Relaxed structures from a DFT study of Ni at the Σ17 (530)[001] symmetric tilt grain boundary in bcc Mo

They can include metastable forms and reference structures, such as a clean host or a free molecule. Learned potentials proposed many of the starting structures, and made any amorphous part.

A periodic cell (143 Mo and 1 Ni atoms), relaxed in r2SCAN with the first 24 atoms held:
144
Lattice="9.4523 0 0 4.7262 9.186 0 0 0 26.3686" pbc="T T T"
Mo 3.284 4.9 0.523
Mo 6.435 4.9 0.523
Mo 9.585 4.9 0.523
Mo 4.811 7.105 0.649
Mo 7.962 7.105 0.649
Mo 11.112 7.105 0.649
Mo 2.116 0.154 1.606
Mo 5.267 0.154 1.606
Mo 8.418 0.154 1.606
Mo 3.649 2.293 1.946
Mo 6.8 2.293 1.946
Mo 9.951 2.293 1.946
Mo 6.012 6.886 24.422
Mo 9.163 6.886 24.422
Mo 12.314 6.886 24.422
Mo 4.479 4.747 24.763
Mo 7.63 4.747 24.763
Mo 10.781 4.747 24.763
Mo 2.448 2.512 25.72
Mo 5.598 2.512 25.72
Mo 8.749 2.512 25.72
Mo 0.921 0.307 25.845
Mo 4.072 0.307 25.845
Mo 7.223 0.307 25.845
Mo 5.043 4.45 2.581
Mo 8.194 4.451 2.583
Mo 11.345 4.453 2.584
Mo 3.477 6.647 3.046
Mo 6.626 6.647 3.044
Mo 9.777 6.647 3.044
Mo 5.139 8.77 3.65
Mo 8.291 8.767 3.649
Mo 11.442 8.768 3.649
Mo 1.984 1.785 4.178
Mo 5.134 1.784 4.178
Mo 8.284 1.784 4.181
Mo 3.533 3.932 4.703
Mo 6.684 3.931 4.703
Mo 9.834 3.931 4.703
Mo 5.102 6.094 5.234
Mo 8.255 6.092 5.238
Mo 11.405 6.095 5.24
Mo 12.99 8.249 5.796
Mo 6.688 8.25 5.793
Mo 9.839 8.25 5.794
Mo 3.539 1.232 6.319
Mo 6.691 1.232 6.32
Mo 9.837 1.235 6.324
Mo 1.95 3.393 6.877
Mo 5.102 3.389 6.876
Mo 8.254 3.394 6.881
Mo 3.525 5.554 7.403
Mo 6.677 5.554 7.396
Mo 9.83 5.557 7.4
Mo 5.106 7.717 7.944
Mo 8.261 7.711 7.946
Mo 11.417 7.716 7.946
Mo 1.955 0.695 8.488
Mo 5.11 0.686 8.494
Mo 8.258 0.693 8.496
Mo 3.51 2.835 9.028
Mo 6.66 2.837 9.023
Mo 9.808 2.853 9.038
Mo 5.082 5.028 9.55
Mo 8.232 5.043 9.555
Mo 11.379 5.035 9.557
Mo 9.891 7.147 10.139
Mo 6.703 7.164 10.112
Mo 13.029 7.156 10.14
Mo 3.591 0.147 10.588
Mo 0.445 0.176 10.606
Mo 6.734 0.18 10.632
Mo 1.861 2.323 11.242
Mo 5.004 2.29 11.262
Mo 8.17 2.336 11.253
Mo 6.543 4.447 11.602
Mo 3.403 4.471 11.605
Mo 9.673 4.527 11.644
Ni 8.214 6.664 12.22
Mo 11.605 6.692 12.445
Mo 5.412 6.698 12.481
Mo 10.041 8.785 12.648
Mo 6.921 8.924 12.645
Mo 13.22 8.86 12.644
Mo 4.654 4.245 13.711
Mo 10.968 4.208 13.704
Mo 7.873 4.381 13.691
Mo 3.078 2.061 13.837
Mo 6.254 2.072 13.769
Mo 9.37 2.07 13.818
Mo 5.765 8.999 14.777
Mo 8.914 9.017 14.801
Mo 12.057 8.998 14.78
Mo 7.409 6.834 15.071
Mo 10.539 6.834 15.118
Mo 4.234 6.858 15.096
Mo 2.861 4.699 15.772
Mo 6.018 4.702 15.768
Mo 9.17 4.69 15.795
Mo 4.418 2.513 16.221
Mo 7.566 2.52 16.191
Mo 10.715 2.503 16.233
Mo 2.736 0.389 16.823
Mo 5.89 0.395 16.821
Mo 9.04 0.392 16.814
Mo 5.898 7.378 17.338
Mo 9.048 7.376 17.345
Mo 12.199 7.38 17.342
Mo 4.36 5.239 17.873
Mo 7.507 5.24 17.877
Mo 10.665 5.234 17.891
Mo 2.783 3.072 18.42
Mo 5.936 3.075 18.418
Mo 9.082 3.069 18.423
Mo 1.193 0.919 18.969
Mo 4.346 0.921 18.968
Mo 7.496 0.923 18.963
Mo 4.343 7.946 19.49
Mo 7.494 7.944 19.491
Mo 10.645 7.947 19.49
Mo 5.925 5.791 20.047
Mo 9.075 5.79 20.051
Mo 12.228 5.79 20.052
Mo 4.348 3.625 20.574
Mo 7.497 3.625 20.575
Mo 10.648 3.623 20.579
Mo 2.761 1.473 21.128
Mo 5.912 1.472 21.129
Mo 9.063 1.472 21.13
Mo 5.912 8.498 21.665
Mo 9.063 8.498 21.665
Mo 12.214 8.499 21.664
Mo 4.365 6.355 22.188
Mo 7.515 6.356 22.19
Mo 10.666 6.356 22.189
Mo 2.793 4.156 22.725
Mo 5.943 4.157 22.723
Mo 9.094 4.157 22.723
Mo 1.128 2.037 23.327
Mo 4.279 2.039 23.328
Mo 7.429 2.038 23.328
Mo 7.42 9.031 23.784
Mo 10.571 9.03 23.785
Mo 13.722 9.03 23.784

A slab (144 Mo and 1 Ni atoms), relaxed in r2SCAN with the first 24 atoms held:
145
Lattice="9.4523 0 0 4.7262 9.186 0 0 0 38.2" pbc="T T F"
Mo 6.023 6.921 17.161
Mo 9.173 6.921 17.161
Mo 12.324 6.921 17.161
Mo 4.504 4.785 17.497
Mo 7.655 4.785 17.497
Mo 10.805 4.785 17.497
Mo 2.467 2.535 18.453
Mo 5.617 2.535 18.453
Mo 8.768 2.535 18.453
Mo 0.922 0.34 18.576
Mo 4.073 0.34 18.576
Mo 7.224 0.34 18.576
Mo 3.309 4.919 19.626
Mo 6.46 4.919 19.626
Mo 9.611 4.919 19.626
Mo 4.865 7.111 19.786
Mo 8.016 7.111 19.786
Mo 11.166 7.111 19.786
Mo 2.136 0.156 20.697
Mo 5.287 0.156 20.697
Mo 8.438 0.156 20.697
Mo 3.657 2.296 21.05
Mo 6.808 2.296 21.05
Mo 9.958 2.296 21.05
Mo 4.354 4.058 6.493
Mo 7.505 4.057 6.492
Mo 10.655 4.057 6.492
Mo 2.773 2.1 6.912
Mo 5.924 2.1 6.912
Mo 9.075 2.1 6.912
Mo 5.922 9.107 7.471
Mo 9.073 9.107 7.471
Mo 12.224 9.107 7.471
Mo 4.345 6.978 7.934
Mo 7.496 6.978 7.934
Mo 10.647 6.978 7.934
Mo 2.772 4.778 8.416
Mo 5.923 4.778 8.416
Mo 9.074 4.778 8.416
Mo 4.349 2.585 9.036
Mo 7.499 2.585 9.036
Mo 10.65 2.585 9.036
Mo 2.77 0.432 9.54
Mo 5.921 0.432 9.54
Mo 9.071 0.432 9.54
Mo 5.922 7.447 10.055
Mo 9.073 7.447 10.055
Mo 12.224 7.447 10.055
Mo 4.35 5.301 10.603
Mo 7.501 5.301 10.603
Mo 10.652 5.301 10.603
Mo 2.771 3.144 11.171
Mo 5.922 3.144 11.171
Mo 9.072 3.144 11.171
Mo 1.195 0.974 11.714
Mo 4.346 0.974 11.714
Mo 7.497 0.974 11.714
Mo 4.346 8.009 12.229
Mo 7.497 8.009 12.229
Mo 10.647 8.009 12.229
Mo 5.926 5.856 12.776
Mo 9.076 5.856 12.776
Mo 12.227 5.856 12.776
Mo 4.348 3.685 13.319
Mo 7.499 3.685 13.319
Mo 10.65 3.685 13.319
Mo 2.765 1.529 13.872
Mo 5.916 1.529 13.872
Mo 9.067 1.529 13.872
Mo 5.919 8.548 14.402
Mo 9.069 8.548 14.402
Mo 12.22 8.548 14.402
Mo 4.372 6.406 14.927
Mo 7.523 6.406 14.927
Mo 10.674 6.406 14.927
Mo 2.802 4.208 15.452
Mo 5.952 4.208 15.452
Mo 9.103 4.208 15.453
Mo 1.131 2.083 16.061
Mo 4.282 2.083 16.062
Mo 7.432 2.083 16.062
Mo 7.426 9.075 16.515
Mo 10.577 9.075 16.515
Mo 13.727 9.074 16.515
Mo 5.073 4.441 21.68
Mo 8.224 4.442 21.681
Mo 11.375 4.443 21.681
Mo 3.503 6.641 22.147
Mo 6.654 6.641 22.146
Mo 9.805 6.64 22.146
Mo 5.165 8.767 22.748
Mo 8.316 8.765 22.744
Mo 11.466 8.765 22.744
Mo 2.011 1.775 23.277
Mo 5.161 1.775 23.279
Mo 8.313 1.775 23.277
Mo 3.561 3.92 23.799
Mo 6.713 3.92 23.799
Mo 9.863 3.919 23.799
Mo 5.134 6.083 24.328
Mo 8.285 6.084 24.332
Mo 11.435 6.084 24.333
Mo 6.716 8.241 24.885
Mo 9.867 8.238 24.884
Mo 13.018 8.241 24.886
Mo 3.567 1.225 25.421
Mo 6.718 1.224 25.421
Mo 9.868 1.228 25.429
Mo 1.987 3.379 25.972
Mo 5.139 3.382 25.977
Mo 8.29 3.38 25.973
Mo 3.561 5.536 26.492
Mo 6.714 5.537 26.493
Mo 9.864 5.527 26.491
Mo 5.137 7.697 27.027
Mo 8.288 7.699 27.035
Mo 11.44 7.699 27.034
Mo 1.994 0.675 27.601
Mo 5.142 0.668 27.589
Mo 8.288 0.675 27.599
Mo 3.57 2.822 28.131
Mo 6.707 2.822 28.132
Mo 9.865 2.825 28.162
Mo 5.135 5 28.672
Mo 8.287 4.984 28.669
Mo 11.438 4.981 28.669
Mo 9.867 7.126 29.165
Mo 6.718 7.154 29.18
Mo 13.015 7.153 29.178
Mo 0.413 0.131 29.739
Mo 3.567 0.149 29.788
Mo 6.711 0.148 29.787
Mo 5.136 2.348 30.25
Mo 2.051 2.353 30.295
Mo 8.223 2.352 30.294
Mo 3.571 4.476 30.735
Mo 6.708 4.479 30.732
Mo 9.864 4.441 30.784
Mo 8.307 6.634 31.288
Mo 11.428 6.632 31.285
Mo 5.144 6.718 31.314
Mo 9.87 8.583 31.721
Mo 6.731 8.654 31.746
Mo 13.006 8.653 31.743
Ni 9.867 1.531 31.914

A slab (143 Mo and 1 Ni atoms), relaxed in r2SCAN with the first 24 atoms held:
144
Lattice="9.4523 0 0 4.7262 9.186 0 0 0 38.2" pbc="T T F"
Mo 6.023 6.921 17.161
Mo 9.173 6.921 17.161
Mo 12.324 6.921 17.161
Mo 4.504 4.785 17.497
Mo 7.655 4.785 17.497
Mo 10.805 4.785 17.497
Mo 2.467 2.535 18.453
Mo 5.617 2.535 18.453
Mo 8.768 2.535 18.453
Mo 0.922 0.34 18.576
Mo 4.073 0.34 18.576
Mo 7.224 0.34 18.576
Mo 3.309 4.919 19.626
Mo 6.46 4.919 19.626
Mo 9.611 4.919 19.626
Mo 4.865 7.111 19.786
Mo 8.016 7.111 19.786
Mo 11.166 7.111 19.786
Mo 2.136 0.156 20.697
Mo 5.287 0.156 20.697
Mo 8.438 0.156 20.697
Mo 3.657 2.296 21.05
Mo 6.808 2.296 21.05
Mo 9.958 2.296 21.05
Mo 4.354 4.058 6.492
Mo 7.505 4.058 6.492
Mo 10.656 4.058 6.492
Mo 2.774 2.101 6.912
Mo 5.924 2.1 6.912
Mo 9.075 2.101 6.912
Mo 5.923 9.107 7.471
Mo 9.073 9.107 7.471
Mo 12.224 9.107 7.471
Mo 4.346 6.979 7.934
Mo 7.496 6.979 7.934
Mo 10.647 6.979 7.934
Mo 2.773 4.778 8.415
Mo 5.923 4.778 8.415
Mo 9.074 4.778 8.415
Mo 4.349 2.586 9.036
Mo 7.5 2.586 9.036
Mo 10.651 2.586 9.036
Mo 2.77 0.433 9.539
Mo 5.921 0.433 9.54
Mo 9.072 0.433 9.54
Mo 5.923 7.447 10.055
Mo 9.073 7.447 10.055
Mo 12.224 7.447 10.055
Mo 4.351 5.302 10.603
Mo 7.501 5.301 10.603
Mo 10.652 5.302 10.603
Mo 2.771 3.144 11.171
Mo 5.922 3.144 11.171
Mo 9.073 3.144 11.171
Mo 1.195 0.974 11.714
Mo 4.346 0.974 11.714
Mo 7.497 0.974 11.714
Mo 4.346 8.009 12.229
Mo 7.497 8.009 12.229
Mo 10.648 8.009 12.229
Mo 5.926 5.856 12.777
Mo 9.077 5.856 12.777
Mo 12.227 5.856 12.777
Mo 4.348 3.685 13.319
Mo 7.499 3.685 13.319
Mo 10.65 3.685 13.319
Mo 2.766 1.529 13.872
Mo 5.917 1.529 13.871
Mo 9.067 1.529 13.872
Mo 5.919 8.548 14.402
Mo 9.07 8.548 14.402
Mo 12.22 8.548 14.402
Mo 4.373 6.406 14.927
Mo 7.524 6.406 14.927
Mo 10.674 6.406 14.927
Mo 2.802 4.208 15.453
Mo 5.952 4.208 15.452
Mo 9.103 4.208 15.453
Mo 1.131 2.083 16.062
Mo 4.282 2.083 16.062
Mo 7.433 2.083 16.062
Mo 7.426 9.074 16.515
Mo 10.576 9.075 16.515
Mo 13.727 9.074 16.515
Mo 5.073 4.443 21.679
Mo 8.224 4.443 21.68
Mo 11.374 4.443 21.68
Mo 9.805 6.642 22.146
Mo 3.502 6.641 22.15
Mo 6.654 6.641 22.15
Mo 5.164 8.765 22.744
Mo 8.315 8.768 22.748
Mo 11.466 8.77 22.747
Mo 2.011 1.775 23.275
Mo 5.163 1.776 23.277
Mo 8.316 1.776 23.277
Mo 3.56 3.918 23.8
Mo 6.712 3.918 23.8
Mo 9.863 3.923 23.799
Mo 5.133 6.086 24.33
Mo 8.284 6.085 24.33
Mo 11.434 6.087 24.331
Mo 6.716 8.244 24.887
Mo 9.866 8.241 24.883
Mo 13.017 8.243 24.886
Mo 3.569 1.226 25.431
Mo 6.717 1.226 25.43
Mo 9.87 1.23 25.423
Mo 1.988 3.382 25.967
Mo 5.137 3.383 25.971
Mo 8.289 3.382 25.971
Mo 3.565 5.532 26.486
Mo 6.712 5.532 26.485
Mo 9.864 5.538 26.502
Mo 5.137 7.704 27.038
Mo 8.292 7.701 27.038
Mo 11.436 7.704 27.042
Mo 1.984 0.677 27.595
Mo 5.143 0.675 27.591
Mo 8.299 0.674 27.592
Mo 3.567 2.826 28.149
Mo 6.709 2.824 28.148
Mo 9.865 2.823 28.144
Mo 5.136 4.985 28.665
Mo 8.289 4.995 28.66
Mo 11.436 4.993 28.657
Mo 6.715 7.139 29.175
Mo 13.017 7.141 29.175
Mo 9.865 7.172 29.207
Mo 0.413 0.145 29.818
Mo 3.536 0.175 29.754
Mo 6.743 0.179 29.761
Mo 5.136 2.285 30.274
Mo 1.979 2.382 30.262
Mo 8.304 2.372 30.259
Mo 3.576 4.479 30.745
Mo 6.703 4.482 30.743
Mo 9.861 4.481 30.748
Mo 11.471 6.606 31.246
Mo 8.264 6.604 31.256
Mo 5.143 6.665 31.275
Ni 9.865 8.591 31.502
Mo 6.783 8.633 31.693
Mo 12.952 8.646 31.692

A slab (143 Mo and 1 Ni atoms), relaxed in r2SCAN with the first 24 atoms held:
144
Lattice="9.4523 0 0 4.7262 9.186 0 0 0 38.2" pbc="T T F"
Mo 6.023 6.921 17.161
Mo 9.173 6.921 17.161
Mo 12.324 6.921 17.161
Mo 4.504 4.785 17.497
Mo 7.655 4.785 17.497
Mo 10.805 4.785 17.497
Mo 2.467 2.535 18.453
Mo 5.617 2.535 18.453
Mo 8.768 2.535 18.453
Mo 0.922 0.34 18.576
Mo 4.073 0.34 18.576
Mo 7.224 0.34 18.576
Mo 3.309 4.919 19.626
Mo 6.46 4.919 19.626
Mo 9.611 4.919 19.626
Mo 4.865 7.111 19.786
Mo 8.016 7.111 19.786
Mo 11.166 7.111 19.786
Mo 2.136 0.156 20.697
Mo 5.287 0.156 20.697
Mo 8.438 0.156 20.697
Mo 3.657 2.296 21.05
Mo 6.808 2.296 21.05
Mo 9.958 2.296 21.05
Mo 4.354 4.058 6.492
Mo 7.505 4.057 6.492
Mo 10.655 4.057 6.492
Mo 2.773 2.1 6.912
Mo 5.924 2.1 6.912
Mo 9.075 2.1 6.912
Mo 5.922 9.107 7.471
Mo 9.073 9.107 7.471
Mo 12.224 9.107 7.471
Mo 4.345 6.978 7.934
Mo 7.496 6.978 7.934
Mo 10.647 6.978 7.934
Mo 2.772 4.778 8.415
Mo 5.923 4.778 8.415
Mo 9.074 4.778 8.415
Mo 4.348 2.585 9.036
Mo 7.499 2.585 9.036
Mo 10.65 2.585 9.036
Mo 2.77 0.432 9.539
Mo 5.921 0.432 9.539
Mo 9.071 0.432 9.539
Mo 5.922 7.447 10.055
Mo 9.073 7.447 10.055
Mo 12.224 7.447 10.055
Mo 4.35 5.301 10.603
Mo 7.501 5.301 10.603
Mo 10.652 5.301 10.603
Mo 2.771 3.144 11.17
Mo 5.922 3.144 11.17
Mo 9.072 3.144 11.171
Mo 1.195 0.974 11.714
Mo 4.346 0.974 11.714
Mo 7.497 0.974 11.714
Mo 4.346 8.009 12.229
Mo 7.497 8.009 12.229
Mo 10.647 8.009 12.229
Mo 5.926 5.856 12.776
Mo 9.077 5.857 12.776
Mo 12.227 5.856 12.777
Mo 4.348 3.685 13.319
Mo 7.499 3.685 13.319
Mo 10.65 3.685 13.319
Mo 2.765 1.529 13.871
Mo 5.916 1.529 13.871
Mo 9.067 1.529 13.871
Mo 5.919 8.548 14.403
Mo 9.07 8.548 14.402
Mo 12.22 8.548 14.402
Mo 4.373 6.406 14.927
Mo 7.523 6.406 14.928
Mo 10.674 6.406 14.927
Mo 2.802 4.208 15.452
Mo 5.953 4.208 15.452
Mo 9.104 4.208 15.452
Mo 1.131 2.083 16.062
Mo 4.282 2.083 16.062
Mo 7.432 2.083 16.062
Mo 7.426 9.075 16.515
Mo 10.577 9.075 16.515
Mo 13.727 9.075 16.515
Mo 5.073 4.441 21.679
Mo 8.224 4.443 21.683
Mo 11.376 4.444 21.682
Mo 3.504 6.641 22.147
Mo 6.652 6.641 22.146
Mo 9.803 6.64 22.147
Mo 5.163 8.771 22.75
Mo 8.314 8.766 22.748
Mo 11.466 8.766 22.748
Mo 2.011 1.775 23.277
Mo 5.162 1.774 23.276
Mo 8.312 1.774 23.277
Mo 3.56 3.92 23.8
Mo 6.71 3.919 23.799
Mo 9.862 3.917 23.799
Mo 5.133 6.087 24.327
Mo 8.284 6.085 24.335
Mo 11.432 6.084 24.334
Mo 6.716 8.24 24.883
Mo 9.866 8.243 24.885
Mo 13.017 8.241 24.885
Mo 3.568 1.228 25.425
Mo 6.717 1.227 25.426
Mo 9.868 1.232 25.442
Mo 1.984 3.38 25.974
Mo 5.138 3.38 25.973
Mo 8.291 3.38 25.972
Mo 3.567 5.533 26.483
Mo 6.706 5.532 26.482
Mo 9.864 5.527 26.488
Mo 5.138 7.698 27.036
Mo 8.289 7.706 27.033
Mo 11.44 7.705 27.032
Mo 1.989 0.674 27.594
Mo 5.141 0.668 27.604
Mo 8.294 0.675 27.596
Mo 3.557 2.812 28.149
Mo 6.72 2.813 28.147
Mo 9.865 2.848 28.178
Mo 8.264 4.997 28.637
Mo 11.463 4.999 28.64
Mo 5.137 4.986 28.679
Mo 9.866 7.112 29.169
Mo 6.716 7.15 29.163
Mo 13.016 7.151 29.165
Mo 3.563 0.15 29.78
Mo 0.413 0.155 29.793
Mo 6.712 0.152 29.779
Mo 2.002 2.324 30.244
Mo 8.275 2.318 30.251
Mo 5.136 2.366 30.259
Ni 9.864 4.522 30.543
Mo 3.526 4.473 30.704
Mo 6.749 4.468 30.702
Mo 5.141 6.656 31.291
Mo 8.3 6.69 31.301
Mo 11.434 6.695 31.303
Mo 6.721 8.567 31.742
Mo 9.866 8.594 31.721
Mo 13.019 8.572 31.738
